Simulation summary

Within PBEsol, Cs2YLuS4 [P-3m1] (on the lattice of Cs2LaLuS4) (remark: without LO-TO splitting) is found to have a maximum zone-center phonon frequency (no LO-TO splitting) of 277 cm^-1.
Within PBEsol, Cu3MoAs2 [P-4m2, no. 115] (remark: without LO-TO splitting) is found to have a maximum zone-center phonon frequency (no LO-TO splitting) of 263 cm^-1.